Relaxed structures from a DFT study of the aqueous cleavage of the Hf-O bond of Hf(OH)3-OHf(OH)3 (a cluster model of HfO2) by NH2OH (by its O); 3 further explicit waters

They can include metastable forms and fragments. Learned potentials proposed many of the starting structures.

The reactants' complex (15 H, 2 Hf, 1 N and 11 O atoms, singlet), relaxed in B3LYP-D4 in a continuum of water:
29
pbc="F F F"
O 0.648 -2 1.874
Hf -1.087 -1.33 0.992
O -2.77 -0.196 -0.136
O -2.424 -1.649 2.492
O -0.075 -0.752 -0.894
Hf 0.422 1.081 -1.937
O 0.299 0.065 -3.681
O -1.295 1.766 -1.009
O 2.225 0.988 -0.954
O 1.821 0.973 2.366
N 2.457 0.012 1.562
O -0.55 0.631 1.575
O -1.598 -3.041 0.025
O 0.801 2.807 -2.827
H 0.878 -2.94 1.877
H -3.506 0.097 0.423
H 2.866 1.694 -1.122
H 0.044 -0.868 -3.684
H -1.596 2.673 -1.159
H -2.351 0.637 -0.523
H -2.614 -1.008 3.19
H 1.93 -0.903 1.649
H 2.458 0.34 0.549
H -0.755 1.313 0.91
H 0.936 3.669 -3.227
H -1.527 -3.317 -0.897
H 0.82 0.896 2.082
H 3.419 -0.096 1.901
H 0.125 -1.543 -1.416

The products' complex (15 H, 2 Hf, 1 N and 11 O atoms, singlet), relaxed in B3LYP-D4 in a continuum of water:
29
pbc="F F F"
O -1.425 -2.246 3.078
Hf -0.906 -0.432 2.309
O 1.211 -0.922 1.639
O -2.681 0.481 2.634
O -1.299 -1.13 0.38
Hf 1.193 0.033 -2.349
O 1.251 -1.297 -3.826
O 0.707 1.604 -1.038
O 1.955 -1.11 -0.845
O -0.923 -0.029 -2.591
N -1.78 0.534 -1.647
O -0.299 1.567 1.33
O 0.079 0.178 3.992
O 2.536 1.296 -3.187
H -1.293 -2.435 4.017
H 1.955 -0.556 2.139
H 2.304 -1.993 -1.036
H 1.077 -1.762 -4.649
H 1.154 2.454 -1.152
H 1.502 -0.992 0.671
H -2.881 1.409 2.45
H -1.454 1.481 -1.394
H -1.753 -0.078 -0.765
H 0.105 1.583 0.393
H 2.999 1.026 -3.993
H 1.023 0.17 4.193
H -0.948 2.285 1.364
H -2.73 0.588 -2.033
H -0.679 -1.709 -0.085

An intermediate (15 H, 2 Hf, 1 N and 11 O atoms, singlet), relaxed in B3LYP-D4 in a continuum of water:
29
pbc="F F F"
O 0.252 -1.155 -2.329
Hf -0.736 0.633 -1.873
O -1.654 2.073 -0.632
O -2.35 0.366 -3.075
O 0.81 0.772 -0.307
Hf 0.985 0.212 1.782
O 2.019 1.824 2.41
O 2.707 -0.853 1.444
O -0.926 1.4 1.72
O 0.173 -1.713 0.992
N 0.953 -2.348 0.024
O -1.864 -0.822 -0.417
O 0.267 1.83 -3.147
O 0.337 -0.439 3.593
H -0.166 -1.76 -2.959
H -2.601 2.239 -0.746
H -1.665 1.188 2.309
H 2.971 1.977 2.44
H 3.562 -0.426 1.304
H -1.303 1.712 0.815
H -3.113 -0.188 -2.864
H 0.722 -1.967 -0.947
H 1.95 -2.146 0.249
H -1.187 -1.224 0.206
H -0.257 -1.19 3.724
H 0.155 2.787 -3.219
H -2.51 -0.373 0.149
H 0.789 -3.363 0.05
H 1.679 0.955 -0.694

The products' complex (15 H, 2 Hf, 1 N and 11 O atoms, singlet), relaxed in B3LYP-D4 in a continuum of water:
29
pbc="F F F"
O -1.228 -2.421 2.868
Hf -0.986 -0.426 2.489
O 1.085 -0.994 1.688
O -2.862 0.138 2.992
O -1.645 -1.039 0.398
Hf 0.933 0.15 -2.195
O 0.869 -1.126 -3.751
O -1.075 0.213 -1.818
O 1.728 -1.154 -0.816
O 2.287 1.419 -3.099
N 1.062 2.066 -3.473
O -0.513 1.371 1.484
O -0.102 0.102 4.229
O 1.037 1.63 -0.49
H -0.7 -3.146 2.508
H 1.831 -0.556 2.126
H 1.977 -2.053 -1.075
H 0.192 -1.798 -3.908
H -1.642 0.98 -1.978
H 1.328 -1.063 0.704
H -3.629 0.067 2.408
H 1.058 3.021 -3.101
H -1.446 -0.541 -0.46
H -1.189 2.063 1.47
H 1.9 1.932 -0.17
H 0.077 -0.51 4.956
H 0.408 1.536 0.333
H 1.005 2.112 -4.495
H -1.763 -1.974 0.177

The reactants' complex (15 H, 2 Hf, 1 N and 11 O atoms, singlet), relaxed in B3LYP-D4 in a continuum of water:
29
pbc="F F F"
O 1.039 -1.026 0.733
Hf -1.078 -1.56 0.217
O -2.988 -1.8 -0.372
O -1.274 -1.814 2.268
O -0.511 -0.578 -1.632
Hf 0.661 1.179 -2.219
O 0.108 0.62 -4.088
O -0.664 2.198 -1.023
O 2.205 0.2 -1.289
O -0.348 0.352 3.441
N 1.024 0.383 3.037
O -1.539 0.594 0.817
O -0.526 -3.418 -0.289
O 1.705 2.761 -2.754
H 1.575 -0.562 0.025
H -3.71 -1.158 -0.373
H 3.043 0.663 -1.145
H 0.387 1.154 -4.845
H -0.515 3.132 -0.82
H 1.141 -0.502 1.595
H -0.984 -2.652 2.656
H 1.581 0.109 3.854
H -0.691 -0.529 3.096
H -1.214 1.294 0.162
H 2.203 3.529 -3.045
H 0.345 -3.826 -0.203
H -1.224 0.847 1.707
H 1.233 1.372 2.872
H -0.986 -0.961 -2.385

An intermediate (15 H, 2 Hf, 1 N and 11 O atoms, singlet), relaxed in B3LYP-D4 in a continuum of water:
29
pbc="F F F"
O 1.561 3.377 1.799
Hf 1.389 1.431 1.27
O 0.135 2.223 -0.476
O 3.012 1.325 0.074
O 0.611 -0.461 0.528
Hf -1.246 -1.332 -0.253
O -1.03 0.279 -1.647
O -2.219 -0.356 1.279
O -0.82 -3.106 0.596
O 0.627 -1.263 -2.962
N 0.285 -2.205 -1.953
O -0.638 1.408 2.287
O 2.19 0.632 2.942
O -2.855 -1.981 -1.293
H 1.126 4.134 1.384
H -0.349 1.494 -1.009
H 3.196 0.589 -0.525
H -1.827 0.515 -2.143
H -3.168 -0.174 1.264
H 0.603 2.783 -1.113
H -0.243 -3.86 0.426
H 1.166 -2.516 -1.533
H -0.107 -3.023 -2.433
H -1.332 0.752 1.929
H -1.083 2.258 2.425
H 3.062 0.219 2.997
H 0.074 -0.479 -2.693
H 1.21 -1.169 0.813
H -3.329 -1.494 -1.98
